First-principles data

[LDA] NaAgB2C2 (P-3m1): density of states within about 0.2 eV of the Fermi energy = 0.135 states/eV per atom
[PBE] alpha-quartz O2Si (P3_221, #154), (0001) biaxial strain, ε = +1%: out-of-plane strain ε_⊥ for the (0001) orientation = -0.218 %